Calculated properties

diffusion of the interstitial N along the coincidence interface of tetragonal MoSi2(110) with N-terminated TiN(111), matched at 4:9 surface cells, rotated by 0.1°, TiN strained by 0.9% and 0.6%; PBEsol (remark: the same calculation in r2SCAN missed its lab check; an idealized interface); segregation energy referenced to the identical defect in bulk MoSi$_2$ (negative values favor segregation): -2.87 eV
InP, phosphorus–selenium complex (P$_\text{In}$–Se$_\text{P}$), charge +1, C3v symmetry, local vibrational mode: the highest of 5, 2-fold degenerate; HSE06 at r²SCAN's lattice; harmonic frequency calculated in the 64-atom host supercell with one k-point: 403 cm-1
fluorinated monoclinic HfO$_2$($\bar{1}$11) surface at a F coverage of 18.3 nm⁻², ligand transfer F* + Al(CH3)3 → CH3* + AlF(CH3)2, which hands CH3 to a top Hf atom (originally bonded to 5 F and 3 O; already with 1 CH3 in place of as many F), 1.31 nm² supercell; HSE06-D3(BJ)//r²SCAN+rVV10 (remark: r2SCAN+rVV10 missed its lab check on barriers; a higher saddle may lie on the way; a surface atom is also pulled from its site; the product has a lower form; the starting surface has a lower form; the surface is metastable, as it has a lower form); largest cumulative energy rise from any state to a later one on the reaction and desorption pathway: 2.47 eV
Si(100)-(2×1), with one Br on each dimer atom, one impact of a neutral 25 eV Xe atom, incident along the normal, on a line that passes 0.93 Å from Br 2.1 Å above the top and 0.70 Å from Si at the top, slab at 0 K, at the moment of the greatest force on the projectile; r²SCAN+rVV10 on r²SCAN geometries (remark: not checked against measurements; one trajectory, not a mean); E$_{pot}$ relative to the resting slab plus the isolated projectile: 9.06 eV
amorphous In-Ga-Zn oxide (In:Ga:Zn = 2:1:2), O atom (neighbours Ga at 1.96 Å (which has 3 O), Ga at 2.06 Å (5 O), In at 2.16 Å (5 O), Zn at 2.16 Å (5 O); 4.1 Å from the defect) at an O vacancy holding one H (charge 0; as H on metal; the missing O was bonded to 2 Ga and 1 Zn; nearest metals Ga at 1.7 Å, Zn at 1.9 Å, Ga at 2.3 Å, Zn at 3.0 Å and In at 3.4 Å); LAK on r²SCAN geometries (remark: a learned potential made the glass; it may ionize in a larger cell; this form is never the stable one in HSE06); s-projected atomic spin population (PAW sphere): 0.008 electrons; p component of the local spin magnetization in the PAW sphere: 0.050 electrons
Nb at the [1$\bar{1}$00](11$\bar{2}$2) STGB in hcp Ru (tilt axis [1$\bar{1}$00], boundary plane (11$\bar{2}$2)), substitutional at the most compressed Ru site, one solute per 0.95 nm²; r2SCAN (remark: this method missed its lab check); E$_{seg}$ relative to a substitutional site in bulk Ru (negative if bound): -0.04 eV
reaction O2* → 2 O* on Al/Cu-terminated η2-CuAl(001) (axes b < c < a); RPBE//rev-vdW-DF2 (remark: the saddle has no imaginary mode on a rigid slab; it probably has a faster way to split; the saddle is mainly another motion than the bond's breaking); E$_a$ from the adsorbed reactant: 0.05 eV; transition-state energy referenced to the vapour-phase reactant: -2.76 eV
amorphous Ga$_2$O$_3$ (a-Ga$_2$O$_3$), O atom (bonded to 3 Ga; 3.56 Å from the defect) at interstitial H (charge +1; as a hydroxyl; nearest metals Ga at 2.5 Å, Ga at 2.5 Å, Ga at 2.6 Å, Ga at 2.8 Å and Ga at 2.8 Å); r2SCAN (remark: such values missed their lab check; a learned potential made the glass); oxygen-17 quadrupolar coupling C_Q: 5.38 MHz; asymmetry parameter η of the electric field gradient tensor: 0.56
orthorhombic Si$_2$CN$_4$ [Aea2, No. 41], interstitial molybdenum atom (Mo$_\text{i}$), each chemical potential set to the energy per atom of the pure element; r²SCAN with HSE06 band edges (remark: a lower state may be missing; not checked against measurements); defect formation energy at mid-gap: 2.83 eV; ground-state defect charge for E$_F$ − E$_V$ = E$_g$/2: 0.00 e
first transition state in the aqueous cleavage of the Si-Si bond of SiH2(NH2)-SiH3 (a cluster model of silicon-rich nitride) by HF, 3 further explicit waters, etchant at 1 mol/L, associative path; at this point: Si-F forms; B3LYP-D4/C-PCM; internuclear distance of the scissile Si–Si bond to the leaving group: 2.336 Å; magnitude of the imaginary vibrational frequency: 77 cm-1; r(Si–F, forming): 2.293 Å; angle between the forming bond and the leaving-group bond: 76 deg
Ti_Ga at the 180° (21$\bar{3}$0) domain wall in wurtzite GaN, IDB* wall with one kink per 2.5 unit cells, moving by kink propagation, q = +1, wall area per defect 87 Å²; HSE06 on r²SCAN+rVV10 geometries (remark: not checked against measurements); DW migration barrier, defect-free, same wall area: 1.137 eV
interstitial O atom in the vicinity of the a-Al$_2$O$_3$/a-InGaZnO$_4$ interface, 0.5 Å deep in a-InGaZnO$_4$ from interface 2, 1 O + 1 Zn bonded in charge state +2, 1 Al + 2 In + 1 Zn bonded in charge state -2; HSE06 (remark: one site in one model; a metastable level; this method missed its lab check; includes rebonding); E − E$_V$ of amorphous InGaZnO$_4$ for the vertical +1 → 0 transition: 3.30 eV; reorganisation energy released in charge state 0 after vertical charge transition from +1: 1.69 eV; E − E$_V$ of amorphous InGaZnO$_4$ for the vertical 0 → +1 transition: 0.22 eV; reorganisation energy released in charge state +1 after vertical charge transition from 0: 1.39 eV; mass-weighted distortion ΔQ (+1/0): 8.4 amu^½ Å
interstitial H near the interface of HfO2 on Ge(001), 5.3 Å into the Ge from interface 2, the lower (001) face of Ge against HfO2, bonded to 2 Ge at charge +1, bonded to 1 Ge at charge -1; HSE06 (remark: one site in one model; a metastable level; this method missed its lab check; includes rebonding); mass-weighted distortion ΔQ (0/-1): 10.1 amu^½ Å
surface-chlorinated α-Al$_2$O$_3$(0001) with terminal Cl and bridging OH coverages of 5.1 and 5.1 nm⁻², respectively, etch step *AlCl + HCl(g) → *AlCl-Cl + H (on 1 O) (HCl splitting its H-Cl bond), cell area 1.37 nm²; transition-state theory on r²SCAN+rVV10 (remark: not checked against measurements; a lower path may exist); log₁₀[r(1 Torr, 25 °C)/s⁻¹] for reaction from the gas phase (r per free site): -6.3; log₁₀[r(1 Torr, 250 °C)/s⁻¹] for reaction from the gas phase (r per free site): -2.8; log₁₀[r(1 Torr, 600 °C)/s⁻¹] for reaction from the gas phase (r per free site): -0.8; base-10 logarithm of the first-order rate constant in s⁻¹ for reaction of the adsorbed reactant at 25 °C: 0.9; base-10 logarithm of the first-order rate constant in s⁻¹ for reaction of the adsorbed reactant at 250 °C: 5.6
amorphous In-Ga-Zn-O (In:Ga:Zn = 2:1:1), O atom (of a hydroxyl; neighbours In at 2.10 Å (which has 5 O), In at 2.17 Å (5 O), In at 2.27 Å (6 O); H at 0.997 Å; 1.0 Å from the defect) at interstitial H (charge +1; as a hydroxyl; nearest metals In at 2.4 Å, In at 2.5 Å, Ga at 2.6 Å, In at 2.8 Å and In at 3.0 Å); r²SCAN with half a core hole (remark: such values missed their lab check; a learned potential made the glass); defect-induced shift of the same atom's O K-edge onset: 2.17 eV; O K-edge XAS spectral centroid relative to that of the same atom in the absence of the defect: 1.51 eV
cubic BeSe [F$\bar{4}$3m, No. 216], stretched along [100], otherwise unconstrained; r2SCAN (remark: past the first instability in r2SCAN); smallest beryllium–selenium separation at maximum stress between atoms that were neighbours at zero strain: 2.63 Å; maximum Be–Se bond length at peak stress (bonds as defined in the unstrained crystal): 2.63 Å
alpha-cristobalite SiO$_2$ (101) surface carrying 4.9 × 10¹⁴ single silanols/cm², band of the rock of CH3 bonded to Al (mixed with the motion of the slab's own bonds; the higher in wavenumber of 2 such; 2 modes per cell) at the reacting site after the step Hf-O-H* + AlMe3 → Hf-O-AlMe2* + CH4 (earlier: HfCl4 binds at O-H and loses Cl as HCl, then H2O replaces the grafted group's Cl with OH, releasing HCl (three times)), 1.6 nm² surface cell; r²SCAN+rVV10 (remark: the product may have lower forms; less sure, as it couples to atoms that were held); fraction of the band's vibrational character from the assigned motion: 42 %
step in which adsorbed C$_2$H$_5$ and adsorbed O react to give adsorbed C$_2$H$_4$ and adsorbed OH on Rh(100); harmonic transition-state theory on r²SCAN+rVV10//rev-vdW-DF2 (remark: the same calculation in rev-vdW-DF2 missed its lab check on barriers; a lower path, on which other bonds change too, may exist); base-10 logarithm of the per-site forward rate constant in s⁻¹ at 200 °C and unit coverages: 5.2; base-10 logarithm of the per-site forward rate constant in s⁻¹ at 300 °C and unit coverages: 6.4; base-10 logarithm of the per-site forward rate constant in s⁻¹ at 400 °C and unit coverages: 7.3; log10 of the site-normalized backward rate constant in s⁻¹ at unit coverages, 300 °C: 3.2
an extra La atom in amorphous Na2Si2O5, mean over cells' lowest sites; PBEsol on r²SCAN geometries (remark: not checked against measurements; a learned potential made the glass; a charge between them is left out, as it didn't stay on the guest); (+3/+1) thermodynamic transition level above the valence band edge: 2.60 eV
cleavage of the Ti–O bond by HCl in water for the TiF$_3$-OTi(OH)$_3$ cluster model of TiO$_2$, explicit solvation by 3 extra waters, 1 molar etchant in preassociated form, bond from metal to entering group formed first; PBE0-D3(BJ)/SMD//B3LYP-D4 (remark: this method missed its lab check; a structure keeps a stray imaginary mode; includes the metal's uptake of water; the metal may hold too few waters; forms with a further bridge, which can be much lower, were left out); G(INT2) − G(separated reactants) at 25 °C (bond intact, new non-aqua ligand on the metal): -4.4 kJ mol⁻¹
cubic BAs, carbon–vacancy complex (C$_\text{As}$–V$_\text{B}$), trigonal C_3v center, charge q = 0; HSE06 at r²SCAN's lattice (remark: another spin is lower in r2SCAN); average distance between the defect C and its 3 neighbouring B atoms in a supercell of 64 lattice sites sampled at a single k-point: 1.626 Å
H interstitial near the SiO$_2$/Si(001) interface (model 2), 1.2 Å into the Si from interface 1, bonded to 2 Si at charge +1, bonded to 1 O at charge -1, Fermi level at the VBM of Si, against H2 molecules; HSE06 (remark: one site in one model; the H stays a proton, with its electrons on the stack's own atoms; not checked against measurements); formation energy of the defect with charge q = -1: 1.65 eV
clean GaN(10$\bar{1}$0) surface, Co atom (bonded to 7 C, and to Ga of the surface) of intact adsorbed CoCp(CO)2, coverage = 1.01/nm2; PBEsol ΔSCF on r²SCAN+rVV10 geometries (remark: its lab check passed, but had no case like this; its calibration, in a metal, may not carry over; less sure for a transition metal in a compound); binding energy E$_b$ of the cobalt 2p3/2 level with respect to the vacuum level of the surface without adsorbates (calibrated to one measured line): 785.41 eV
reactant complex (RC) of the protolysis Hf(CH$_3$O)Cl$_3$(g) + CH$_3$OH(g) → Hf(CH$_3$O)$_2$Cl$_2$(g) + HCl(g), S = 0; ωB97X-D3(BJ); distance between the H and Cl atoms that become bonded in the reaction: 2.64 Å; H-Cl MBO (bond formed on reaction): 0.02
charge-compensated La-doped tetragonal ZrO$_2$ (P42/nmc) with La on 6.25% of cation sites and vacancies on 1.56% of O sites, ε$_{xx}$ = ε$_{yy}$ = +1% referred to the polar phase's (111) plane, this phase's own lowest-energy orientation, one SQS realization, Zr$_{30}$La$_2$O$_{63}$; r2SCAN (remark: the same calculation in r2SCAN+rVV10 missed its lab check; the tetragonal cell has distorted in this method); total energy difference with respect to the Pca2_1 ferroelectric film: 2.7 meV per formula unit
gas-phase dissociative ionization e⁻ + NbCl5(NMe3) → NbCl4(NMe3) + Cl⁺ + 2 e⁻; r²SCAN-D4//ωB97X-D3(BJ) (remark: not checked against measurements); E$_{th}$ (thermochemical, 0 K): 16.00 eV
gas-phase oxidative addition Cu(hfac) + SiH2Cl2 → CuH(SiHCl2)(hfac), hfac: hexafluoroacetylacetonate; ωB97M-V//ωB97X-D3(BJ) (remark: this method missed its lab check on transition metals' reaction enthalpies; a species has a lower, rearranged form; a species is a high-lying triplet, not what would really form); 298 K reaction enthalpy: 202.0 kJ mol⁻¹; reaction free energy ΔG at 100 °C and 1 bar: 257.5 kJ mol⁻¹; reaction free energy ΔG at 200 °C and 1 bar: 273.7 kJ mol⁻¹; reaction free energy ΔG at 300 °C and 1 bar: 289.8 kJ mol⁻¹; reaction free energy ΔG at 400 °C and 1 bar: 305.8 kJ mol⁻¹
amorphous Ga-Zn oxide (Ga:Zn = 1:5), O atom (bonded to 1 Ga and 3 Zn; 3.73 Å from the defect) at interstitial H (charge -1; as a hydroxyl; nearest metals Zn at 2.5 Å, Zn at 2.5 Å, Zn at 3.3 Å, Zn at 3.4 Å and Zn at 3.6 Å); LAK on r²SCAN geometries (remark: such values missed their lab check; a learned potential made the glass; it may ionize in a larger cell; metals trap two of the electrons, and in HSE06 such forms are almost never as stable as charge +1); oxygen-17 quadrupolar coupling C_Q: 2.50 MHz
CuAu-type In$_{0.5}$Ga$_{0.5}$As, silicon–vacancy complex (Si$_\text{Ga}$–V$_\text{In}$), In and Ga in alternate (001) planes (the real alloy is mostly random), charge 0, C1 symmetry, local vibrational mode: the 2nd highest of 3; r2SCAN (remark: a nearby empty level may soften the modes too much); ²⁸Si→³⁰Si isotope shift of the harmonic frequency for the defect's Si atom: -9.4 cm-1
the reaction Mo(N(CH3)2)4(g) + 32/13 BH3(g) → Mo(s) + 32/13 BH2N(CH3)2(g) + 8/13 HN(CH3)2(g) + 6/13 N2(g) + 24/13 CH4(g); ωB97M(2) with measured sublimation enthalpies (remark: the same calculation in ωB97M-V missed its lab check); Δ$_r$H(298 K): -7.28 eV
monoclinic InGaZnO$_4$ [P2/m, No. 10], aluminum–vacancy complex (Al$_\text{Zn}$–V$_\text{Ga}$), cation-ordered structure, total magnetic moment 1 μB for q = +1 and 0 μB for q = 0; HSE06 (remark: one charge is never the lowest (negative U)); total mass-weighted distortion ΔQ (+1/0): 3.82 amu^½ Å; maximum ionic displacement between the +1 and 0 charge states: 0.31 Å
uncovered (111) face of CoSi$_2$ with a terminal silicon–cobalt–silicon trilayer, surface Co atom (bonded to 7 Si, and to I of the adsorbate; 0.5 Å below the adsorbate-free surface's top heavy atom; one of 3 alike) beside intact adsorbed SiI4, coverage = 0.91/nm2; RPBE ΔSCF on r²SCAN+rVV10 geometries (remark: its lab check passed, but had no case like this; its calibration, in a metal, may not carry over; at best metastable, as a reacted form is lower); Co 2p3/2 core-level binding energy relative to E$_F$ (calibrated against one experimental peak): 778.34 eV